Calculated properties

According to HSE, gallium substituting for aluminum next to a vacant oxygen site in sapphire (Al₂O₃) (charge -1, spin 1/2, about C1 symmetry, nucleus: O with 4 Al at 1.83 to 2.00 Å, 2.9 Å from the atom with the most spin) has a site-projected net spin of p character (PAW sphere) of 0.017 electrons.
At the HSE level, interstitial H close to the a-SiO₂/(2̄01)-oriented β-Ga₂O₃ interface (5.2 Å into the β-Ga2O3 from interface 2, bonded to 1 O at charge +1, bonded to 2 Ga at charge -1) (remark: one site in one model; the H stays a proton, with its electrons on the stack's own atoms) shows a total spin magnetisation in charge state 0 of 1 μB, a d(H–O), shortest bond of the H atom, q = 0 of 1.004 Å, an IAO charge on the hydrogen atom (q = 0) of 0.31 e and a largest Hirshfeld-projected spin on any one atom, an Ga atom, charge state 0 of 0.26 μB.
According to LC-ωPBE-D3(BJ)/SMD//B3LYP-D4, the wet-etch step in which aqueous F⁻ with NH₄⁺ cleaves the Si-Si bond of SiF₃-SiH₃ (cluster model of Si) (3 more waters included explicitly, 1 mol dm⁻³ etchant with its components already associated, proceeds associatively) (remark: this method missed its lab check; the change with temperature is unreliable) has a log10 of the Eyring rate constant per bond (s⁻¹) at 80 °C and 1 M preassociated etchant of -2.0.
At the harmonic transition-state theory on rev-vdW-DF2 level, CO₂(ads) → CO(ads) + O(ads) on tetragonal MoSi₂(112) (Si termination, O precoverage 7.3 nm⁻²) (supercell area of 1.24 nm²) (remark: this method missed its lab check on clean surfaces' barriers; the layer has a lower arrangement that the search missed; the surface itself rearranges; counts from the reactant's rearranged layer; the top may be too high, as its layer is in a higher form than the reactant's; may include a further rebuilding of the surface; any barrier to entering the layer is left out; only an estimate, as no saddle converged) shows a log10 γ (reaction probability per gas-phase collision with the surface, no blocking by the layer, 300 °C) of -5.3.
According to ωB97X-D3(BJ), the transition state of the gas-phase ligand exchange Ni(CH2CHCH2)Cp + SiCl(CH3)3 → NiCpCl + Si(CH2CHCH2)(CH3)3 (on the singlet potential energy surface) has an absolute frequency of the imaginary mode of 107 cm⁻¹, an additional inter-reactant Ni–Si bond distance of 2.38 Å, a Mayer bond order of the additional Ni–Si bond between the two reactants of 0.42 and a Hirshfeld group charge Q of the atoms originating from the first reactant of 0.18 e.
At the DD-PBE0 on HSE06 geometries level, magnesium substituting for silicon next to antisite silicon on the carbon sublattice in 4H-SiC (4H polytype, charge +3, spin 1/2, on the quasi-cubic site of C and the quasi-cubic site of Si, about Cs symmetry, nucleus: Si with 4 C at 1.88 to 1.93 Å, 2.93 Å from the atom with the most spin) shows a net unpaired spin inside the atomic Voronoi polyhedron of 0.015 electrons.
According to r2SCAN+rVV10//rev-vdW-DF2, the reaction (MeCp)* → cyclo[C(CH3)CHCCHCH]* + H* on Al-terminated D023-ZrAl3(110) (remark: the same calculation in rev-vdW-DF2 missed its lab check) has an activation energy from the adsorbed reactant of 1.31 eV.
According to r2SCAN + one-dimensional multiphonon theory with HSE06 coupling, arsenic substituting for nitrogen next to a nitrogen interstitial in wurtzite GaN [P6₃mc, #186] (net magnetization 1 μB (q = 0), 0 μB (q = -1)) (remark: the pair isn't bound at some charges; from an extrapolated curve; other routes probably dominate; such values missed their lab check badly, and real capture can be far faster) has a hole-capture cross section of the -1 charge state at 300 K, direct multiphonon process of 3.9e-24 cm².
According to r2SCAN ΔSCF on r2SCAN+rVV10 geometries, an F atom (bonded to 2 Hf of the surface; F-surface Hf 2.11 to 2.12 Å) of reacted hexafluorobutadiene (split into C4F4 (on Hf and O) and 2 × F (on Hf)) on bare (001) surface of monoclinic HfO₂ (areal coverage of 0.95 per square nanometer) (remark: its lab check passed, but had no case like this; the surface is metastable, as it has a lower form; other products may be lower) has a F 1s BE (vs. E_vac of the adsorbate-free surface, one-point calibration to experiment) of 690.73 eV.
According to RPBE//rev-vdW-DF2, PtF₃(ads) on Pt(111) (remark: the same calculation in rev-vdW-DF2 missed its lab check) has a binding energy to the surface (negative if bound) of -2.32 eV and a formation energy referenced to solid Pt and gas-phase HF and H₂ of 2.82 eV.
At the RPBE//rev-vdW-DF2 level, the reaction Al(N(CH3)2)2(iPr-amd)* → Al(N(CH3)2)(iPr-amd)* + N(CH3)2* on Al-terminated Ni2Al3(10-11) (iPr-amd: N,N'-diisopropylacetamidinate) (remark: this method puts whole depositions too far uphill) shows a reaction energy with each species adsorbed separately of -0.56 eV.
At the RPBE//rev-vdW-DF2 level, the reaction Ir(C2H4)2(Cp)* → Ir(C2H4)2* + (Cp)* on Ir(211) precovered with 7.7 CO per nm² (supercell area of 1.82 nm²) (remark: the barrier may be too high, as the path starts above the reactants' lowest state; DFT didn't follow the whole path; the reactant is unbound in this method, so this means little) shows an activation energy from the adsorbed reactant of 3.71 eV.
At the HSE06-D3//r2SCAN+rVV10 level, Ti(OiPr)4 adsorbed on hydroxylated rutile SnO2(110), with 4.7 terminal OH and 4.7 bridging OH per nm² (molecular adsorbate, areal density 0.58 nm⁻²) (remark: not checked against measurements; depends on the slab's thickness; at best metastable, as a reacted form is lower in r2SCAN+rVV10) shows a ΔE_ads (negative means binding) of -1.60 eV.
At the r2SCAN + transition-state theory level, interstitial hydrogen in amorphous indium hafnium oxide (In:Hf = 5:1) (155-atom supercell, sample 2) (remark: a learned potential made the glass; the activation energy is too high, to judge by measurements on In-Ga-Zn oxides) shows a log10 of the defect diffusion coefficient in cm²/s for charge state +1 at 100 °C of -16.3, a log10 of the defect diffusion coefficient in cm²/s for charge state +1 at 200 °C of -13.2, a log10 of the defect diffusion coefficient in cm²/s for charge state +1 at 300 °C of -11.2 and a log10 of the defect diffusion coefficient in cm²/s for charge state +1 at 400 °C of -9.8.
At the r2SCAN+rVV10 level, a surface O atom (bonded to H and Ga, and to Al of the adsorbate; 0.1 Å below the adsorbate-free surface's top heavy atom; one of 2 alike) beside the adsorbed product of the step O-H* + AlCl3 → O-AlCl2* + HCl on (010)-oriented β-Ga₂O₃ with a hydroxylated surface (terminal OH: 5.8 × 10¹⁴ cm⁻², bridging OH: 5.8 × 10¹⁴ cm⁻²) (areal coverage of 0.73 per square nanometer) (remark: the product may have lower forms) shows an O–H bond length of 0.96 Å, an O–Ga bond length of 1.91 Å and a substrate–adsorbate bond distance d(O–Al) of 1.86 Å.
At the rev-vdW-DF2 level, the elementary step MoO₂Br₂* + SiH₃* → MoO₂Br* + SiH₃Br* on Si-terminated Mo₅Si₃(110) (remark: this method puts whole depositions too far uphill) shows a reaction energy with each species adsorbed separately of 0.24 eV.
At the r2SCAN+rVV10 level, magnesium and molybdenum co-doped GaN, hexagonal BN-like polymorph with planarity enforced, 25% and 8.33% of cation sites respectively (no applied stress, one SQS realization with cell contents Ga₃₂Mg₁₂Mo₄N₄₈) (remark: not checked against measurements; an electronic state is unsure; a structure has almost no gap, so the k-mesh may be too coarse) shows a total energy difference with respect to the wurtzite phase of 255.0 meV per formula unit.
At the rev-vdW-DF2//r2SCAN+rVV10 level, the etch step (*NH)2(*O)SiF + HF(g) + H2O(g) → (*NH)2SiF2 + *OH + H2O(g) (HF breaking the Si-O back bond, with H2O as the proton's relay) on amorphous Si₂N₂O terminated with 1.7 NH₂, 3.4 OH and 3.4 NH groups per nm² (starting coordination of the Si site: 1 F at 1.59 Å + 1 O at 1.64 Å + 2 N at 1.69, 1.71 Å, scissile bond 1.64 Å, A_cell = 1.18 nm²) (remark: r2SCAN+rVV10 missed its lab check on barriers; a lower path may exist; a proton is already shared or passed in the adsorbed state; its edge-sharing tetrahedra may be unusually reactive; one patch of a glass that a learned potential made; one site of one small amorphous model; the surface is metastable, as it has a lower form) shows an Ea (from the adsorbed state) of 2.26 eV.
At the rev-vdW-DF2 level, the band of the bend of CH bonded to two C and O (mixed with the umbrella of CH3 bonded to C; 2 modes per cell) at the reacting site after the step O-SiMe3* + AlMe2(OiPr) → O-AlMe(OiPr)* + SiMe4 (earlier: SiMe3(NMe2) binds at O-H and loses NMe2 as HNMe2) on low-cristobalite SiO₂(101) (single-silanol coverage: 4.9 nm⁻²) (1.6 nm² surface cell) (remark: not checked against measurements; the product may have lower forms) shows a surface-normal component of the infrared intensity per cell of 9.1 km/mol.
According to PBEsol on rescaled r2SCAN geometries, an additional Cl atom in a-Mo₂C (single model, ground-state site, Mo neighbours (2.35, 2.40, 2.42, 2.47, 2.52 Å), ZPE not included) (remark: not checked against measurements; a site's energy may be too low, if the glass itself settled; a most stable site has a host atom moved to another place, and a lower one may have been missed; a learned potential made the glass) has an energy of solution per solute atom at the most favorable site with respect to gas-phase Cl₂ of 0.15 eV.
According to r2SCAN+rVV10, diamond(111), with one H on each top C atom, after replacing 1.1 H per nm² by Cl (0.88 nm² supercell) (remark: this method missed its lab check on level shifts) has a shift of the vacuum level from the unmodified surface, relative to the potential deep in the slab of 0.46 eV.
According to r²SCAN, iron diffusion via vacancies in titanium aluminum nitride (TiAlN₂) [I4₁/amd, #141] (ordered compound, not a random alloy, X_N–V_N pair (X = migrating atom)) has an iron Bader net charge in the minimum-energy state of -2.11 e, a magnetic moment of Fe in the lowest-energy state of 0 μB, a relaxation volume in the lowest-energy state of 9.5 Å³, a shortest Fe-Ti distance in the lowest-energy state of 2.06 Å, a shortest Fe-Al distance in the lowest-energy state of 2.13 Å and a shortest Fe-N distance in the lowest-energy state of 2.60 Å.
According to r2SCAN+rVV10//rev-vdW-DF2, the elementary step CH₃CCH* → CH₂CCH* + H* at the Al/Ru-terminated (110) surface of RuAl (remark: not checked against measurements; the slab's lower magnetic state isn't used) has a reaction energy with each species adsorbed separately of 0.26 eV.
According to HISS, a Si dangling bond back-bonded to three Si atoms near the HfSiO₄/Si(001) interface (0.5 Å into the Si from interface 2, the lower (001) face of Si against HfSiO4, total charge 0, reaction: Si-H + H2O → Si-OH + H2) (remark: one path at one site in one model; an end point may not be fully relaxed; not checked against measurements) has an activation energy of the forward reaction of 1.44 eV, a reverse energy barrier of 1.86 eV and a ΔE = E_final − E_initial of -0.42 eV.